First-principles data

Calculations on dissolved Y in Ti₂N (dititanium nitride) (No. 136) (chemical-potential range limited by precipitation of the pure elements or by vacancies forming spontaneously, without other compounds as competing phases) with PBEsol on r2SCAN geometries (remark: the same calculation in r2SCAN missed its lab check) yield an equilibrium E_a for Ti-vacancy-assisted diffusion from the ground-state site, Ti-rich of 6.15 eV and an equilibrium activation energy for diffusion by the Ti vacancy mechanism, relative to its most stable site (N-rich limit) of 3.94 eV.
With RPBE on r2SCAN geometries, we obtain for dissolved Ir in TiB₂ (titanium diboride) (No. 191) (chemical-potential range limited by precipitation of the pure elements or by vacancies forming spontaneously, without other compounds as competing phases) (remark: the same calculation in r2SCAN missed its lab check; may not be converged with the cell's size; this route is in doubt) an equilibrium E_a for Ti-vacancy-assisted diffusion from the ground-state site, Ti-rich of 9.79 eV and an equilibrium activation energy for diffusion by the Ti vacancy mechanism, relative to its most stable site (B-rich limit) of 6.30 eV.
With r²SCAN, we obtain for dissolved Mn in TiRu (No. 221) (chemical-potential range limited by precipitation of the pure elements or by vacancies forming spontaneously, without other compounds as competing phases) (remark: this method missed its lab check; may not be converged with the cell's size; this route is in doubt) an equilibrium activation energy for diffusion by the Ti vacancy mechanism, relative to its most stable site (Ru-rich limit) of 5.01 eV and an equilibrium E_a for Ti-vacancy-assisted diffusion from the ground-state site, Ti-rich of 8.44 eV.